Calculations on the (1 0 0) Sb₆O₇(SO₄)₂ surface (Ccc2, orthorhombic) (outermost layer O, subsurface O, S, SbO, O, O, O, Sb, Sb and O, from the bulk band edges) with r2SCAN yield an electron affinity χ of 4.46 eV.

Calculations on the F_O defect in yttrium disilicate (P2₁/m, monoclinic) (crystallographic site 4f, (x, y, z) = (0.33, 0.08, 0.59)) with HSE06 (remark: further charges may be stable) yield a (+/-) CTL above the VBM of 5.17 eV and a (+/-) CTL below the CBM of 1.90 eV.

With r2SCAN with HSE06 band edges, we obtain for the Oᵢ defect in AgIn(SO₄)₂ (C2/m, monoclinic) (optimal growth conditions for forming the defect) (remark: further charges may be stable) an E_form (EF at midgap) of 2.91 eV.

Calculations on the dilute limit of Si doping in Ti₅NiSb₃ (P6₃/mcm, hexagonal) with r2SCAN (remark: it replaces Ni) yield a dissolution energy at saturation of -0.12 eV and a volume change of 1.9 Å³ per solute atom.

With r2SCAN with HSE06 band edges, we obtain for the V_B defect in Ca₅(BO₃)₃F (Cm, monoclinic) (2a site, fractional coordinates 0.35, 0, 0.68, growth limit where the defect forms most readily) an E_f(q = +2, EF = E_VBM) of 0.78 eV, an E_f(q = +1, EF = E_VBM) of 1.39 eV, an E_f(q = 0, EF = E_VBM) of 3.57 eV, an E_f(q = -1, EF = E_VBM) of 5.46 eV, an E_f(q = -2, EF = E_VBM) of 9.28 eV and an E_f(q = -3, EF = E_VBM) of 13.24 eV.

Calculations on vacancy-mediated In diffusion on the Zn sublattice in zinc selenide (singly negative) with r2SCAN yield a migration barrier in all three dimensions of 1.37 eV and a highest saddle-point energy for solute jumps of 1.08 eV.

With r2SCAN, we obtain for the V_Al⁰ defect in MgAl₂Si₂ (P3̄m1, trigonal) (Al-rich conditions) an E_f (unrelaxed) of 1.91 eV.

With r2SCAN with HSE06 band edges, we obtain for the Ge_Sb defect in YNiSb (F4̄3m, cubic) (optimal growth conditions for forming the defect) an E_form (EF at midgap) of 0.33 eV.

With r2SCAN+rVV10, we obtain for the (1 0 1) NdScSb surface (I4/mmm, tetragonal) (outermost layer Sb, subsurface Sc and, on the other side, outermost layer Nd, subsurface Sc) a mean surface energy γ of 1.31 J/m2 and a mean surface stress (fxx + fyy)/2 (tension positive) of 1.3 N/m.

With r2SCAN+rVV10 with HSE06 band edges, we obtain for the Cl_S defect in 2H-molybdenum disulfide (optimal growth conditions for forming the defect) an E_f(q = +1, EF = E_VBM) of 0.50 eV, an E_f(q = 0, EF = E_VBM) of 1.48 eV and an E_f(q = -1, EF = E_VBM) of 2.96 eV.

With r2SCAN with HSE06 band edges, we obtain for O vacancy in TiSn3O8 (Immm) (site 8m at 0.24 0 0.19) (remark: further charges may be stable) a zero-phonon line for hole capture in charge state 0 of 2.37 eV, a lattice relaxation energy for hole capture by the 0 charge state of 1.31 eV, an average phonon energy ⟨ħω⟩ for hole trapping at a defect of charge 0 of 44 meV, a lower-bound Huang-Rhys factor for capture of a hole by the defect with charge 0 of 29.9, a classical activation barrier to radiationless hole capture at a centre of charge 0 of 0.21 eV and an emission peak energy for radiative hole capture in charge state 0 of 1.06 eV.

Calculations on the Ba_Sr defect in BaSrO₂ (R3̄m, rhombohedral) with r2SCAN with HSE06 band edges yield a (+/0) CTL above the VBM of 0.68 eV and a (+/0) CTL below the CBM of 3.33 eV.